| Compound | Symmetry | Functional | Result |
|---|---|---|---|
| trigonal CsPdPuCl6 | P312 | r2SCAN+U | electric field gradient V_zz at Cs -6.23 ×10²¹ V/m²; Cs-site field-gradient asymmetry parameter 0.10; magnitude of the Cs quadrupole coupling constant 0.517 MHz; highest pure quadrupole resonance frequency of cesium 0.111 MHz; electric field gradient V_zz at Cl 8.90 ×10²¹ V/m²; Cl-site field-gradient asymmetry parameter 0.57 |
| monoclinic SrGaO2Cl | C2/m | DFT (r2SCAN) | electric field gradient V_zz at Sr 4.04 ×10²¹ V/m²; Sr-site field-gradient asymmetry parameter 0.40; magnitude of the Sr quadrupole coupling constant 29.8 MHz; highest pure quadrupole resonance frequency of strontium 4.90 MHz; electric field gradient V_zz at Ga -8.82 ×10²¹ V/m²; Ga-site field-gradient asymmetry parameter 0.03 |
| HgScPuO6 | P-31c | DFT (r2SCAN) | electric field gradient V_zz at Sc 2.60 ×10²¹ V/m²; Sc-site field-gradient asymmetry parameter 0.00; magnitude of the Sc quadrupole coupling constant 13.8 MHz; highest pure quadrupole resonance frequency of scandium 2.97 MHz; electric field gradient V_zz at O 5.08 ×10²¹ V/m²; O-site field-gradient asymmetry parameter 0.64 |
| orthorhombic Zr2CuAl | Amm2 | DFT (r2SCAN) | electric field gradient V_zz at Cu 5.85 ×10²¹ V/m²; Cu-site field-gradient asymmetry parameter 0.16; magnitude of the Cu quadrupole coupling constant 31.1 MHz; highest pure quadrupole resonance frequency of copper 15.6 MHz; electric field gradient V_zz at Al 2.83 ×10²¹ V/m²; Al-site field-gradient asymmetry parameter 0.06 |
| orthorhombic NiPt3Al | Cmcm | DFT (r2SCAN) | electric field gradient V_zz at Ni -5.87 ×10²¹ V/m²; Ni-site field-gradient asymmetry parameter 0.02; magnitude of the Ni quadrupole coupling constant 23.0 MHz; highest pure quadrupole resonance frequency of nickel 11.5 MHz; electric field gradient V_zz at Al -0.74 ×10²¹ V/m²; Al-site field-gradient asymmetry parameter 0.43 |
| monoclinic TeS2 | C2 | r2SCAN+rVV10 | electric field gradient V_zz at Te -103 ×10²¹ V/m²; Te-site field-gradient asymmetry parameter 0.21; electric field gradient V_zz at S -20.7 ×10²¹ V/m²; S-site field-gradient asymmetry parameter 0.78; magnitude of the S quadrupole coupling constant 34.8 MHz; highest pure quadrupole resonance frequency of sulfur 19.1 MHz |
| trigonal RbAgMn2Br8 | P-3 | r2SCAN+U+rVV10 | electric field gradient V_zz at Rb 0.05 ×10²¹ V/m²; Rb-site field-gradient asymmetry parameter 0.00; magnitude of the Rb quadrupole coupling constant 0.176 MHz; highest pure quadrupole resonance frequency of rubidium 0.088 MHz; electric field gradient V_zz at Ag -0.99 ×10²¹ V/m²; Ag-site field-gradient asymmetry parameter 0.00 |
| tetragonal ZrCoAl5 | P4/mmm | DFT (r2SCAN) | electric field gradient V_zz at Zr -2.78 ×10²¹ V/m²; Zr-site field-gradient asymmetry parameter 0.00; magnitude of the Zr quadrupole coupling constant 11.8 MHz; highest pure quadrupole resonance frequency of zirconium 3.55 MHz; electric field gradient V_zz at Co 1.29 ×10²¹ V/m²; Co-site field-gradient asymmetry parameter 0.00 |